amorphous InGaZnO4 of low density (5.53 g/cm³), O atom (of a hydroxyl; neighbours Ga at 1.95 Å (which has 4 O), Zn at 2.19 Å (4 O), In at 2.39 Å (6 O); H at 0.972 Å; 0.97 Å from the defect) at interstitial H (charge -1; as a hydroxyl; nearest metals In at 2.5 Å, Ga at 2.5 Å, Ga at 2.6 Å, Zn at 2.6 Å and In at 3.1 Å) by HSE06 on r2SCAN geometries (remark: such values missed their lab check; a learned potential made the glass; metals trap two of the electrons, and in HSE06 such forms are almost never as stable as charge +1; includes a lasting rearrangement of the glass) → C_Q(¹⁷O) -5.97 MHz, EFG asymmetry parameter η 0.35
non-crystalline In-Ga oxide of metal composition In:Ga = 3:1, O atom (bonded to 3 In; 3.00 Å from the defect) at an O vacancy holding one H (charge -1; as H on metal; the missing O was bonded to 2 In and 1 Ga; nearest metals In at 2.0 Å, In at 2.0 Å, In at 3.4 Å, In at 3.4 Å and In at 3.5 Å) by r2SCAN (remark: such values missed their lab check; a learned potential made the glass; metals trap two of the electrons, and in HSE06 such forms are almost never as stable as charge +1) → C_Q(¹⁷O) 4.01 MHz, EFG asymmetry parameter η 0.33
non-crystalline Ga-Zn oxide of metal composition Ga:Zn = 1:2, O atom (neighbours Zn at 1.92 Å (which has 4 O), Zn at 1.99 Å (3 O), Zn at 1.99 Å (5 O), Zn at 2.04 Å (4 O); 2.59 Å from the defect) at interstitial H (charge -1; as H on metal; nearest metals Zn at 1.7 Å, Zn at 1.7 Å, Zn at 2.6 Å, Ga at 2.6 Å and Zn at 3.4 Å) by r2SCAN (remark: such values missed their lab check; a learned potential made the glass; usually not the lowest form at this charge) → C_Q(¹⁷O) 2.92 MHz, EFG asymmetry parameter η 0.41
a-InGaZnO (In:Ga:Zn = 4:2:3), O atom (bonded to 3 In and 1 Zn; 3.11 Å from the defect) at an O vacancy holding one H (charge -1; as H on metal; the missing O was bonded to 3 In and 1 Zn; nearest metals In at 1.9 Å, In at 2.2 Å, In at 2.2 Å, In at 2.4 Å and Zn at 2.9 Å) by HSE06 on r2SCAN geometries (remark: such values missed their lab check; a learned potential made the glass; it may ionize in a larger cell; metals trap two of the electrons, and in HSE06 such forms are almost never as stable as charge +1) → C_Q(¹⁷O) 2.34 MHz
amorphous In-Ga-Zn oxide (In:Ga:Zn = 2:2:1), O atom (bonded to 1 In, 1 Ga and 1 Zn at 1.80 to 2.09 Å) (the lower in coupling of 2 such), defect-free, quenched sample 4 by r2SCAN (remark: such values missed their lab check; a learned potential made the glass) → C_Q(¹⁷O) 4.72 MHz, EFG asymmetry parameter η 0.27
non-crystalline In-Ga oxide of metal composition In:Ga = 1:1, O atom (bonded to 3 In and 1 Ga; 3.12 Å from the defect) at interstitial H (charge -1; as a hydroxyl; nearest metals Ga at 2.6 Å, In at 2.6 Å, In at 2.6 Å, In at 2.7 Å and In at 3.2 Å) by LAK on r2SCAN geometries (remark: such values missed their lab check; a learned potential made the glass; it may ionize in a larger cell; metals trap two of the electrons, and in HSE06 such forms are almost never as stable as charge +1) → C_Q(¹⁷O) -1.92 MHz
a-InGaZnO (In:Ga:Zn = 3:1:2), O atom (bonded to 2 In, 1 Ga and 1 Zn; 3.45 Å from the defect) at an O vacancy holding one H (charge +1; as H on metal; the missing O was bonded to 3 In; nearest metals In at 2.0 Å, In at 2.3 Å, In at 2.5 Å, Zn at 3.6 Å and In at 3.7 Å) by LAK on r2SCAN geometries (remark: such values missed their lab check; a learned potential made the glass) → C_Q(¹⁷O) -3.92 MHz
a-InGaZnO (In:Ga:Zn = 10:1:1), O atom (bonded to 4 In at 2.08 to 2.37 Å), quenched, defect-free, sample ID 3 by r2SCAN (remark: such values missed their lab check; a learned potential made the glass; the sign means little, as η is near 1) → C_Q(¹⁷O) 2.70 MHz, EFG asymmetry parameter η 0.90